First-principles data

| Crystal | Symmetry | System | Theory | Remark | Result |
|---|---|---|---|---|---|
| Sc2InAlN4 | Cm | neutral Sc-on-Al antisite, 32-atom cell | PBEsol0 | - | computed widest gap near the Fermi level 3.020 eV; computed gap between filled and empty levels 3.020 eV |
| PtNiGeSi | Pmc21 | (010) surface, 17.7 Å film | DFT-PBEsol | - | density of states within about 0.2 eV of the Fermi level 0.401 states/eV per atom |
| lithium zinc nitride | F-43m | (110)-oriented surface, 10.3 Å film | PET-OMAD-S (machine-learned potential) | - | surface energy 1.12 J/m² |
| MgCdZn2Te4 | P-4m2 | neutral Te monovacancy (next to 2 Mg and 2 Zn), 32-atom cell | DFT-PBE | - | mean outward shift of the defect site's first shell of neighbours -0.229 Å; largest shift of a host atom 1.191 Å |
| ordered In0.5Al0.5Sb | P-4m2 | Ga-for-Al substitution, under -2.25% of biaxial strain in the (001) plane, 1 in 8 | DFT-PBEsol | - | lattice constant a 4.372 Å; lattice constant c 6.493 Å; mean distance from the doped site to its 4 nearest neighbours 2.649 Å; change in volume per atom -0.073 % |
| HfZrTa2Se8 | P2/m | As-for-Se substitution (next to 2 Hf and 1 Ta), 6.25% As | r2SCAN+D3(BJ) | - | lattice constant a 6.298 Å; lattice constant b 3.613 Å; lattice constant c 12.37 Å; mean distance from the doped site to its 3 nearest neighbours 2.602 Å; change in volume per atom -0.074 % |
| monoclinic Cr3Se4 | - | (110)-oriented surface, 3.5 Å film | RPBE | - | magnetic moment 1.43 μB per atom |
| Zn3HgCd4Te8 | C2 | - | PET-OMat-S (machine-learned potential) | - | transverse speed of sound in a polycrystal 1.679 km/s; elastic Debye temperature 173.1 K |
| chromium mononitride | P-6m2 | (11-20)-oriented surface, 6.7 Å film | SevenNet-0 (machine-learned potential) | - | surface energy 1.57 J/m² |
| ordered CdSe0.5Te0.5 | R3m | - | PBE0@PBE | - | computed widest gap near the Fermi level 1.725 eV; computed gap between filled and empty levels 1.725 eV |
| PbGe3SSeTe2 | Pmm2 | - | SevenNet-l3i5 (machine-learned potential) | - | formation energy -0.21 eV per atom |
| GeSi2 | C2/m | (001)-oriented surface, 4.5 Å film, hydrogen-capped | DFT (LDA) | doubtful: it includes the strain energy of another functional's geometry | surface energy relative to the bulk and H2 molecules 0.069 J/m² |